{"formula": "tetragonal RhFe3Ti4", "sg": "P4/mmm", "xc": "DFT (r2SCAN)", "ΔEf [eV per atom]": -0.39}
{"formula": "Fe2CoB2", "sg": "P4/mbm", "xc": "DFT (r2SCAN)", "ΔEf [eV per atom]": -0.24}
{"formula": "tetragonal Fe5Mn", "sg": "P4/mmm", "xc": "DFT (r2SCAN)", "ΔEf [eV per atom]": 0.06}
{"formula": "trigonal CsTaP2O8", "sg": "P-3", "xc": "r2SCAN+rVV10", "ΔEf [eV per atom]": -2.72}
{"formula": "orthorhombic InSm4S2", "sg": "Cmcm", "xc": "r2SCAN+rVV10", "ΔEf [eV per atom]": -1.56}
{"formula": "B2 WTa", "xc": "DFT (r2SCAN)", "ΔEf [eV per atom]": -0.10}
{"formula": "Na2LiAlF6", "sg": "P21/c", "xc": "DFT (r2SCAN)", "ΔEf [eV per atom]": -3.44}
{"formula": "Ni2HfSi", "sg": "P63/mmc", "xc": "DFT (r2SCAN)", "ΔEf [eV per atom]": -0.77}
{"formula": "tetragonal Pd6FeTa", "sg": "P4/mmm", "xc": "DFT (r2SCAN)", "ΔEf [eV per atom]": -0.35}
{"formula": "rhombohedral OsLa6O12", "sg": "R-3", "xc": "DFT (r2SCAN)", "ΔEf [eV per atom]": -3.21}
{"formula": "tetragonal Y2La2SrO7", "sg": "P42/mnm", "xc": "hybrid DFT (HSE06)", "ΔEf [eV per atom]": -3.40}
{"formula": "FeAl2O4", "sg": "Fd-3m", "xc": "DFT (r2SCAN)", "ΔEf [eV per atom]": -2.72, "lab value": "formation enthalpy = -1966.5 kJ/mol (hercynite, 298 K)"}
{"formula": "monoclinic CsTe4", "sg": "P21/c", "xc": "r2SCAN+rVV10", "ΔEf [eV per atom]": -0.48}
{"formula": "CaLaPt", "sg": "Pnma", "xc": "DFT (r2SCAN)", "ΔEf [eV per atom]": -0.83}
{"formula": "Ti5As3", "sg": "P63/mcm", "xc": "DFT (r2SCAN)", "ΔEf [eV per atom]": -0.96}
{"formula": "orthorhombic CoScSi", "sg": "Pnma", "xc": "DFT (r2SCAN)", "ΔEf [eV per atom]": -0.79}
{"formula": "trigonal AlCo3Fe2", "sg": "P-3m1", "xc": "DFT (PBEsol)", "ΔEf [eV per atom]": -0.22}
{"formula": "orthorhombic antiperovskite Sr3SiO", "xc": "r2SCAN+rVV10", "ΔEf [eV per atom]": -1.53}
{"formula": "orthorhombic Al9Mg2Sr3", "sg": "Immm", "xc": "HSEsol", "ΔEf [eV per atom]": -0.22}
{"formula": "HfMnAl", "sg": "Cmcm", "xc": "DFT (r2SCAN)", "ΔEf [eV per atom]": -0.41}
{"formula": "rock-salt CaSe", "sg": "Fm-3m", "xc": "DFT (r2SCAN)", "ΔEf [eV per atom]": -2.32, "lab value": "formation enthalpy = -88 kcal/mol (298 K)"}
{"formula": "CaGa2O4", "sg": "C2", "xc": "DFT (r2SCAN)", "ΔEf [eV per atom]": -2.41}
{"formula": "cubic WV", "sg": "Pm-3m", "xc": "DFT (r2SCAN)", "ΔEf [eV per atom]": -0.08}
{"formula": "rhombohedral CuCo8Zr3", "sg": "R3m", "xc": "DFT (r2SCAN)", "ΔEf [eV per atom]": -0.17}
{"formula": "orthorhombic BiNi2S", "sg": "Pmma", "xc": "DFT (r2SCAN)", "ΔEf [eV per atom]": -0.23}
{"formula": "MnFeB2", "sg": "P21/m", "xc": "DFT (r2SCAN)", "ΔEf [eV per atom]": -0.36}
{"formula": "trigonal ordered ZnTe0.8S0.2", "sg": "P3m1", "xc": "r2SCAN+rVV10", "ΔEf [eV per atom]": -0.57}
{"formula": "Mg15Si", "sg": "P-6m2", "xc": "DFT (r2SCAN)", "ΔEf [eV per atom]": 0.03}
{"formula": "LiMn10O20", "sg": "C2/c", "xc": "r2SCAN+U", "ΔEf [eV per atom]": -1.83}
{"formula": "Ba2NiZn", "sg": "R3m", "xc": "DFT (r2SCAN)", "ΔEf [eV per atom]": -0.10}
{"formula": "trigonal AlCeSi2", "sg": "P-3m1", "xc": "DFT (r2SCAN)", "ΔEf [eV per atom]": -0.53}
{"formula": "hexagonal Fe12Li2P7", "sg": "P-6", "xc": "DFT (r2SCAN)", "ΔEf [eV per atom]": -0.39}